Calculated properties

## clean silver (111) surface, reaction H2 → H* + H* (dissociative adsorption), A = 1.15 nm² per surface cell
RPBE//r2SCAN+rVV10 results
remark: r2SCAN+rVV10 missed its lab check on barriers
energy barrier measured from the adsorbed state: 1.43 eV
TS energy vs. separated reactants: 1.48 eV
reverse activation barrier E_a(rev): 0.50 eV
max(E_j − E_i) over all states i and later states j of the reaction path: 1.48 eV

## amorphous In-Ga-O with In:Ga = 1:2, O atom (bonded to 2 In and 1 Ga at 1.82 to 2.12 Å), melt-quench model no. 4, without defects
r2SCAN with semicore states results
remark: such values missed their lab check; a learned potential made the glass
¹⁷O C_Q: 5.00 MHz

## HfZrO4 in No. 7, N–Ga defect pair (N_O–Ga_Hf), polar orthorhombic phase, Hf and Zr in alternate (001) planes, charge -1, spin 1/2, on the O site with 2 Hf and 1 Zr at a mean 2.11 Å, about C1 symmetry, nucleus: Zr with 6 O at 2.02 to 2.31 Å and 1 N at 2.25 Å, 2.25 Å from the atom with the most spin
hybrid DFT (HSE06) results
remark: this charge is never the stable one; the isotropic part is numerically unsure by about 3 MHz; the isotropic part lacks core polarization
isotropic hyperfine parameter a for zirconium-91: 10.1 MHz

## RhH(PF3)2* + H* → Rh(PF3)2* + H2* on RhAl(110) (Al/Rh termination)
optB88-vdW//rev-vdW-DF2 results
remark: the same calculation in rev-vdW-DF2 missed its lab check; only an estimate, as no saddle converged
reaction barrier referenced to the separately adsorbed reactants: 0.31 eV

## monoclinic ZrO2 in P21/c, As on Zr's site, net spin 1 μB at charge 0 and 0 μB at charge -1
DD-r2SCAN results
remark: one charge is never the lowest (negative U); such values missed their lab check
full width at half maximum of the emission band at 0 K for electron capture at charge 0: 0.64 eV

## amorphous multicomponent oxide with In, Ga and Zn cations in a mole ratio of 2:3:1, O atom (bonded to 2 In, 1 Ga and 1 Zn at 1.85 to 2.36 Å), melt-quench model no. 3, without defects
LAK on r2SCAN geometries results
remark: such values missed their lab check; a learned potential made the glass
¹⁷O C_Q: 3.82 MHz

## amorphous HfO2 surface at a coverage of 6.7 F atoms per nm², C atom (bonded to H and 2 C) of intact adsorbed acetylacetone (enol), adsorbate coverage of 0.84 per nm²
HSE06 ΔSCF on r2SCAN+rVV10 geometries results
remark: its lab check passed, but had no case like this; one small patch, and a learned potential made the glass; the surface is metastable, as it has a lower form
C 1s core-level binding energy (CLBE, from the surface's pre-adsorption vacuum level, aligned to one measured peak): 291.05 eV

## zircon-type ZrSiO4, Ta interstitial defect (Ta_i)
hybrid DFT (HSE06) results
remark: this charge state isn't settled
closest tantalum–oxygen distance, charge state -2: 2.19 Å
closest tantalum–oxygen distance, charge state -3: 2.19 Å